Calculated properties

a layer of atomic N on the Ru(10-10) surface, 4.3 N atoms/nm²; RPBE on rescaled rev-vdW-DF2 geometries (remark: the same calculation in rev-vdW-DF2 missed its lab check on pure metals); mean adsorption energy per N atom (N taken from gaseous NH3 minus 3/2 H2, negative if exothermic): 0.49 eV